| formula | symmetry | case | method | remark | surface energy [J/m²] |
|---|---|---|---|---|---|
| L21 ScNi₂Al | - | (110) surface, film thickness 8.5 Å | mBEEF | doubtful: it includes the strain energy of another functional's geometry | 1.55 |
| SrCaAuZn | Amm2, #38 | (010) surface, film thickness 8.6 Å | PBEsol+D3 | doubtful: it includes the strain energy of another functional's geometry | 0.96 |
| MnFe2Ge | F-43m | (110) surface, 6.0 Å film | DFT-r2SCAN | doubtful | 1.56 |
| VPd₁₁ | Cmmm, #65 | (010) surface, film thickness 5.8 Å | MEAM (force field) | - | 1.76 |